Simulation summary

Crystal & Symmetry & System & Functional & Cell volume per atom [Å³/atom] \\
\hline
Cd$_3$MgSeTe$_3$ & P3m1, no. 156 & (0001) plane strained biaxially by -1.2% & PBEsol & 32 \\